Simulation summary

baddeleyite (ZrO2), H_i–N_O pair, charge -1, spin 1/2, on the O site with 3 Zr at a mean 2.09 Å, about C1 symmetry, nucleus: Zr with 7 O at 2.05 to 2.30 Å, 5.77 Å from the atom with the most spin by HSE (remark: hardly checked against measurements for such a metal; this charge is never the stable one; much of the isotropic part may be the PAW potential's error; the isotropic part is numerically unsure by about 3 MHz; the orbital term is left out, and may be large; the isotropic part lacks core polarization) => isotropic component of the ⁹¹Zr hyperfine tensor -6.67 MHz